First-principles data

Compound  Case  Functional  Remark  IIR per cell (E ⊥ surface) [km/mol]
α-cristobalite SiO2(101) surface with 4.9 single silanol groups per nm²  band of the bend of NH bonded to C and Hf (the lower in wavenumber of 2 such; one mode per cell) at the reacting site after the step O-HfCl3* + MeNH2 → O-HfCl2(NHMe)* + HCl (earlier: HfCl4 binds at O-H and loses Cl as HCl), 1.6 nm² per periodic cell  r2SCAN+rVV10  not checked against measurements; the product may have lower forms; less sure, as it couples to atoms that were held  26